First-principles data

At the r²SCAN level, Hf5ZnSb3 (space group P63/mcm) shows an electrical resistivity at 300 K of 50 uOhm cm.
At the r2SCAN+U level, CoSn₂O₅ (space group Cmcm, no. 63) (at 300 K) shows a third-order anharmonic force in classically sampled thermal configurations as a percent of the harmonic force of 14, a percentage contribution of four-phonon processes to the scattering of heat-carrying phonons of 11 and a 100 × κC/(κP + κC) of 5.
At the r²SCAN level, Y2RuAl4Ge2 (space group I4/mmm) shows a ρa(300 K) of 31 uOhm cm and an electrical resistivity along the c axis at room temperature of 57 uOhm cm.
According to r²SCAN, tetragonal spinel lithium zinc niobate (space group P4₃22, no. 95) has a frequency of the strongest Raman-active phonon of 810 cm^-1, an area % of the strongest Raman peak of 30, an absolute Raman scattering efficiency of the strongest line of 340 ×10⁻⁹ per cm per sr, a combined scattering efficiency of all Raman-active modes of 1200 ×10⁻⁹ per cm per sr and an average electronic dielectric constant of 4.22.
At the r²SCAN level, Y₂Pd₂O₅ (space group P4₂/m, no. 84) (at 600 K) shows a phonon thermal conductivity (κph) of 3.6 W m-1 K-1, a κ_lat without phonon-isotope scattering of 3.6 W m-1 K-1, a lattice thermal conductivity κL for 100 nm grains of 2.9 W m-1 K-1, a phonon thermal diffusivity Dph of 1.2 mm²/s, a constant-volume volumetric heat capacity ρc_v of 3.12 MJ/(m³ K) and an anharmonic phonon linewidth as a percentage of phonon frequency (weighted by heat capacity) of 3.8.
At the r²SCAN level, V₅Ge₃B (space group P6₃/mcm, no. 193) shows an average phonon frequency of the V atoms of 253 cm^-1, an average phonon frequency of the Ge atoms of 206 cm^-1 and an average phonon frequency of the B atoms of 539 cm^-1.
At the r2SCAN+U level, Sr₂YMnO₅ (space group Cmc2₁, no. 36) shows a spontaneous polarization of 49.8 μC/cm2 and a switching energy barrier ΔE (upper limit) of 101 meV/atom.
According to r²SCAN, ScGaAl₂S₆ (space group C2/c, no. 15) (at 300 K) has a phonon thermal conductivity in the a direction inside one 100 nm grain of 0.96 W m-1 K-1, an intragrain lattice thermal conductivity along b for a grain size of 100 nm of 0.87 W m-1 K-1 and a lattice thermal conductivity κL of an individual 100 nm crystallite along the c axis of 1.3 W m-1 K-1.